DFT results

Q: What does DFT-PBEsol give for KNbS₂ (P6̄m2, #187)?
A: The E_f is -1.28 eV per atom.

Q: What does r²SCAN+D3(BJ)-ATM give for LaPO₄ (I4₁/a, #88)?
A: The hole effective mass (harmonic mean over directions) is 2.583 m_e.

Task: estimate the mBEEF result for Ca₂CdO₃ (P3̄m1, #164) (on the lattice of Sr2CdO3).
Answer: calculated band gap 2.28 eV

Task: estimate the DFT-HSE06 result for Nb₂N (R3̄m, #166).
Answer: E_f -0.84 eV per atom
In the lab, Nb2N (Co2N type) shows a formation enthalpy of -59.4 kcal/mol, or -0.859 eV/atom (298 K).